Computed values

Compound; Symmetry; Theory; Result
C7H5N3OS; P21/c; r²SCAN+rVV10 shifted to the HSE06 gap; "589 nm refractive index along an indicatrix axis inclined at 50° to a 1.56; index of refraction along b at a wavelength of 589 nm 2.00; n(589 nm) at 39° from c 2.32"
CuCoS2; P21/m; r²SCAN shifted to the HSE06 gap; "index of refraction along b at a wavelength of 589 nm 4.33; n(589 nm) at 10° from c 4.47; principal refractive index at 589 nm (axis close to the bc-plane normal) 4.84"
Cr3KO5; C2/m; r²SCAN+U shifted to the HSE06 gap; "589 nm refractive index along an indicatrix axis inclined at 14° to a 2.06; n(589 nm) at 20° from c 2.10; index of refraction along b at a wavelength of 589 nm 2.15"
KNaLi2S2O8; P2_12_12_1; r²SCAN shifted to the HSE06 gap; "refractive index along the a axis at 589 nm 1.53; index of refraction along b at a wavelength of 589 nm 1.52; index of refraction along c at a wavelength of 589 nm 1.52"
FeMn5MgO12; P1; r²SCAN+U+rVV10 shifted to the HSE06 gap; "refractive index at 589 nm for light polarized nearly perpendicular to the ab plane 2.13; 589 nm refractive index along an indicatrix axis inclined at 42° to b 2.59; 589 nm refractive index along an indicatrix axis inclined at 13° to a 2.60"
Tl2MoCl2F4; C2/m; r²SCAN+U shifted to the HSE06 gap; "n(589 nm) at 27° from c 1.92; index of refraction along b at a wavelength of 589 nm 1.96; 589 nm refractive index along an indicatrix axis inclined at 23° to a 2.01"
InAuS2; P6_3/mmc; r²SCAN shifted to the HSE06 gap; "ordinary index n_o at 589 nm (E ⊥ c) 2.63; index of refraction along c at a wavelength of 589 nm 2.99"
C20H11N3; P-1; r²SCAN+rVV10 shifted to the HSE06 gap; "589 nm refractive index along an indicatrix axis inclined at 26° to a 1.71; 589 nm refractive index along an indicatrix axis inclined at 50° to b 2.31; n(589 nm) at 32° from c 4.76"